* free pair of neutral krypton and cadmium atoms, most stable electronic state found, E = 0 for the dissociated atoms: scalar-relativistic r2SCAN (remark: not checked against measurements) E_int at R = 2.2 Å 2.733 eV, E_int at R = 2.4 Å 1.498 eV, E_int at R = 2.6 Å 0.828 eV, E_int at R = 2.8 Å 0.455 eV, E_int at R = 3 Å 0.245 eV, E_int at R = 3.25 Å 0.106 eV
* Re3As7 (space group Im-3m), r2SCAN structure: HSE06 + Boltzmann transport with a constant mean free path (remark: the same calculation in r2SCAN missed its lab check; the mean Hall coefficient's sign depends on the scattering that is assumed) Hall carrier density at 295 K from the absolute value of the average Hall coefficient 0.0918 ×10²² cm⁻³, Hall mobility per nanometre of carrier mean free path (T = 295 K) 5.93 cm²/(V s)
* clean (0001)-oriented β-Si3N4 surface, etch step SF4(g) → 3 F (each on 1 Si) + SF (on 1 N), with the surface's Si-N parted (SF4 breaking its S-F bond), lateral cell size: 1.50 nm²: HSE06-D3(BJ)//r2SCAN+rVV10 (remark: not checked against measurements; the surface is metastable, as it has a lower form) ΔE_rxn from isolated reactants to product -8.25 eV
* Si4O5N2 glass, reaction Si-O + HF → Si-F + H-O of one molecule with one Si-O bond, single typical site: bond length 1.62 Å, Si under attack with 4 O neighbors, departing O with 2 Si neighbors and a bond angle of 131°: r2SCAN+rVV10 (remark: not checked against measurements; a learned potential made the glass) E(pre-reaction complex) − E(empty glass) − E(free molecule) -0.50 eV
* HfCoP (space group No. 62), r2SCAN cell and atomic positions, with c > a > b: DFT (PBEsol) ballistic-limit conductance per cross-sectional area, current crossing the (001) plane 0.0506 ×10¹⁵ S/m², ballistic-limit conductance per cross-sectional area, current crossing the (100) plane 0.0426 ×10¹⁵ S/m², ballistic-limit conductance per cross-sectional area, current crossing the (010) plane 0.0645 ×10¹⁵ S/m², ballistic-limit conductance per cross-sectional area, current crossing the (110) plane 0.0604 ×10¹⁵ S/m², ballistic-limit conductance per cross-sectional area, current crossing the (101) plane 0.0496 ×10¹⁵ S/m², ballistic-limit conductance per cross-sectional area, current crossing the (011) plane 0.0625 ×10¹⁵ S/m²
* OH-terminated α-Al2O3(0001) with 15.3 bridging OH nm⁻², band of the symmetric C-H stretch of CH3 bonded to Si (2 modes per cell) at the reacting site after the step O-H* + SiMe2(NMe2)2 → O-SiMe2(NMe2)* + HNMe2, slab model with a cell area of 1.4 nm²: rev-vdW-DF2 (remark: such values missed their lab check in r2SCAN+rVV10; the product may have lower forms) harmonic freq. (intensity-weighted avg.) 2926 cm^-1
* romarchite (tin monoxide), point defect Bi_Sn: HSE06 hybrid DFT (remark: this method missed its lab check) highest stable charge state 1 e, lowest value of q among the stable charge states 0.00 e
* L12 NbRu3: r2SCAN meta-GGA (remark: not checked against measurements) combined area of the spin-up and spin-down Fermi surfaces 62.8 Å⁻², mean Fermi velocity vF 6.49 ×10⁵ m/s, density of states at the Fermi level 1.00 states/(eV atom)
* gas-phase dissociation AlMe(SMe) → AlMe + SMe: PBE0-D3(BJ)//ωB97X-D3(BJ) (remark: not checked against measurements) bond dissociation energy at 0 K 2.44 eV
* reaction Mo((CH3)3CN)2(N(CH3)2)2* → Mo((CH3)3CN)2(CH3NCH2)(N(CH3)2)* + H* on Mo(110) precovered with 4.6 NH per nm², periodic surface cell of 1.75 square nanometres: harmonic transition-state theory on RPBE//rev-vdW-DF2 (remark: may be too fast, as any rise to the separated fragments isn't counted; the reactant is unbound in this method, so this means little) log10 kf(200 °C) in s⁻¹ 9.6, log10 kf(300 °C) in s⁻¹ 10.2, log10 kf(400 °C) in s⁻¹ 10.7
* the reaction NbH3Cp2(g) + 2 SiHCl3(g) + 11/6 H2(g) → NbSi2(s) + CpH(g) + 5/3 CH3CCH(g) + 6 HCl(g): RPBE//rev-vdW-DF2 (remark: this method missed its lab check, putting depositions too far uphill) ZPE-uncorrected reaction energy (electronic energies only) 5.24 eV, reaction free energy ΔG(T = 200 °C, pi = 1 bar for each gas) 2.32 eV, reaction free energy ΔG(T = 300 °C, pi = 1 bar for each gas) 1.71 eV, reaction free energy ΔG(T = 400 °C, pi = 1 bar for each gas) 1.11 eV
* OH-functionalized amorphous SiO2 (4.1 groups/nm²), reaction O-H* + GaMe3 → O-GaMe2* + CH4 (first ligand exchange), computational cell spanning 1.45 nm^2: transition-state theory on HSE06-D3(BJ)//r2SCAN+rVV10 with a ωB97M-V cluster correction (remark: r2SCAN+rVV10 missed its lab check on barriers; one patch of a glass that a learned potential made) common logarithm of the rate coefficient in s⁻¹ for reaction from the adsorbed state at T = 300 °C 9.5, common logarithm of the rate coefficient in s⁻¹ for reaction from the adsorbed state at T = 400 °C 9.9
* cubic diamond (carbon), nearest-neighbor Si_C–H_i pair, charge +1, C1 symmetry, atom: the defect's H, with 2 C as neighbours: r2SCAN meta-GGA C–H–C bond angle 141 °
* nickel monoaluminide (NiAl) (space group No. 221), Ni–Al vacancy pair: RPBE (remark: the same calculation in r2SCAN missed its lab check on diffusion in compounds; its lowest form is 2 × Ni vacancy plus Ni on Al's site; a lower path may exist) activation energy for migration 1.31 eV, sum of defect formation energy and migration barrier, stoichiometric crystal at 300 °C 2.94 eV, migration barrier Em (reference: lowest metastable intermediate on the minimum-energy path) 1.22 eV, saddle-point energy relative to the unreconstructed defect 0.77 eV
* gas-phase reaction ZrI4 + NH3 → ZrI3(NH2) + HI: transition-state theory on ωB97M-V//PBE0-D3(BJ) (remark: not checked against measurements; the barrier from the reactants' complex may be much higher) log10 of the pseudo-first-order rate constant in s⁻¹ at 100 Pa of co-reactant and 200 °C -4.8, log10 of the pseudo-first-order rate constant in s⁻¹ at 100 Pa of co-reactant and 300 °C -3.3, log10 of the pseudo-first-order rate constant in s⁻¹ at 100 Pa of co-reactant and 400 °C -2.3
* monoclinic HfO2 (space group P21/c), C on O's site next to N on O's site, charge +2, spin 1/2, on the O site with 3 Hf at a mean 2.08 Å and the O site with 3 Hf at a mean 2.08 Å, about C1 symmetry, nucleus: C with 1 N at 1.24 Å and 2 Hf at 2.27 to 2.38 Å, part of the defect and with the most spin: HSE06 hybrid DFT ¹³C isotropic hyperfine parameter a_iso 19.2 MHz, dipolar ¹³C hyperfine coupling constant T (A∥ = a_iso + 2T) 40.5 MHz, spin-up minus spin-down electron count in the atom's Voronoi cell 0.415 electrons, spin-up minus spin-down s occupation in the atom's PAW sphere 0.009 electrons, p-orbital spin population in the atom's PAW sphere 0.200 electrons